Calculated properties

* MnFeCo<sub>2</sub>Ni<sub>6</sub> [Pm]: hybrid DFT (HSE06) (remark: doubtful: the cell isn't fully relaxed) mean density of states in a window of roughly ±0.4 eV centred on E<sub>F</sub> 0.336 states/eV per atom, spin polarisation near the Fermi level -34.89 %, largest atomic spin magnetic moment 3.936 μ_B
* In<sub>4</sub>Au<sub>4</sub>BiSb<sub>3</sub> [P-43m], cell parameters taken from In<sub>4</sub>Ni<sub>4</sub>BiSb<sub>3</sub>: DFT (r2SCAN) mean density of states in a window of roughly ±0.4 eV centred on E<sub>F</sub> 0.427 states/eV per atom
* Ba<sub>2</sub>La<sub>2</sub>AsP [Imma]: hybrid DFT (HSE06) mean density of states in a window of roughly ±0.4 eV centred on E<sub>F</sub> 0.645 states/eV per atom
* Ta<sub>2</sub>CrRh<sub>9</sub> [P-3m1]: optB88-vdW mean density of states in a window of roughly ±0.4 eV centred on E<sub>F</sub> 0.865 states/eV per atom, spin polarisation near the Fermi level 24.78 %, largest atomic spin magnetic moment 2.074 μ_B
* LaRu<sub>2</sub>SiGeN [I4mm]: vdW-DF2 mean density of states in a window of roughly ±0.4 eV centred on E<sub>F</sub> 0.451 states/eV per atom
* YTa<sub>3</sub>Al<sub>8</sub> [R3m]: SOGGA mean density of states in a window of roughly ±0.4 eV centred on E<sub>F</sub> 0.477 states/eV per atom
* Zr<sub>2</sub>FeZn<sub>3</sub> [R-3m]: DFT (r2SCAN) mean density of states in a window of roughly ±0.4 eV centred on E<sub>F</sub> 0.658 states/eV per atom, largest atomic spin magnetic moment 2.593 μ_B
* AuAl [P4/nmm]: HSEsol mean density of states in a window of roughly ±0.4 eV centred on E<sub>F</sub> 0.245 states/eV per atom
* Pt<sub>3</sub>Sn<sub>4</sub> [C2/m]: AM05 mean density of states in a window of roughly ±0.4 eV centred on E<sub>F</sub> 0.345 states/eV per atom
* ordered In₀.₂₅Ga₀.₂₅Al₀.₅Sb₀.₇₅As₀.₂₅ [Cm]: OFR2 mean density of states in a window of roughly ±0.4 eV centred on E<sub>F</sub> 0.457 states/eV per atom
* Zr<sub>6</sub>C<sub>5</sub> [C2/m]: DFT (r2SCAN) mean density of states in a window of roughly ±0.4 eV centred on E<sub>F</sub> 0.250 states/eV per atom
* ZrTa<sub>2</sub>PdZn<sub>2</sub> [I4mm]: vdW-DF2 mean density of states in a window of roughly ±0.4 eV centred on E<sub>F</sub> 0.964 states/eV per atom
* La<sub>3</sub>GeSe<sub>2</sub> [C2/m]: BEEF-vdW mean density of states in a window of roughly ±0.4 eV centred on E<sub>F</sub> 0.457 states/eV per atom
* Zr2Zn2Al3In [Fmmm]: DFT (LDA) mean density of states in a window of roughly ±0.4 eV centred on E<sub>F</sub> 0.268 states/eV per atom
* Ti<sub>3</sub>Ta<sub>3</sub>C<sub>4</sub>N<sub>2</sub> [P4mm]: DFT (LDA) mean density of states in a window of roughly ±0.4 eV centred on E<sub>F</sub> 0.360 states/eV per atom
* Ir6Cd3AlGa2 [Cmmm]: DFT (r2SCAN) mean density of states in a window of roughly ±0.4 eV centred on E<sub>F</sub> 0.367 states/eV per atom, highest zone-center phonon frequency of the computed cell 332.5 cm^-1, E<sub>mix</sub> (ref. Ir<sub>2</sub>CdAl and Ir<sub>2</sub>CdGa, both P4/mmm) 1.051 meV/atom
* Co<sub>2</sub>HfGe<sub>2</sub> [I4/mmm]: LDA (VWN) mean density of states in a window of roughly ±0.4 eV centred on E<sub>F</sub> 0.703 states/eV per atom
* Sc2TiMgN [P4/mmm]: hybrid DFT (HSE06) mean density of states in a window of roughly ±0.4 eV centred on E<sub>F</sub> 0.471 states/eV per atom, highest zone-center phonon frequency of the computed cell 513.5 cm^-1
* Zn<sub>3</sub>Ga [P-1]: optB86b-vdW mean density of states in a window of roughly ±0.4 eV centred on E<sub>F</sub> 0.269 states/eV per atom
* CrCo<sub>2</sub> [Fmmm]: DFT (PBEsol) (remark: doubtful: it relaxed to a cell whose proportions differ from the given one's by over 8%) mean density of states in a window of roughly ±0.4 eV centred on E<sub>F</sub> 1.480 states/eV per atom, shear modulus (VRH average) 137.1 GPa, E<sub>VRH</sub> 354.7 GPa, highest zone-center phonon frequency of the computed cell 310.9 cm^-1, ν<sub>VRH</sub> 0.294, speed of sound (longitudinal, polycrystalline) 7.162 km s⁻¹
* Cu<sub>2</sub>GeS<sub>3</sub> [P31m]: hybrid DFT (HSE06) mean density of states in a window of roughly ±0.4 eV centred on E<sub>F</sub> 0.142 states/eV per atom
* Ba<sub>3</sub>InO [Pm-3m]: DFT (r2SCAN) mean density of states in a window of roughly ±0.4 eV centred on E<sub>F</sub> 0.758 states/eV per atom
* Ca3MnCuO5 [Imm2]: BLYP mean density of states in a window of roughly ±0.4 eV centred on E<sub>F</sub> 0.173 states/eV per atom, spin polarisation near the Fermi level -31.01 %, largest atomic spin magnetic moment 3.127 μ_B
* TaNbV<sub>3</sub>Al [R3m]: hybrid DFT (HSE06) mean density of states in a window of roughly ±0.4 eV centred on E<sub>F</sub> 0.801 states/eV per atom, highest zone-center phonon frequency of the computed cell 457.7 cm^-1, E<sub>mix</sub> (ref. Nb<sub>2</sub>V<sub>3</sub>Al and Ta<sub>2</sub>V<sub>3</sub>Al, both R-3m) 0.311 meV/atom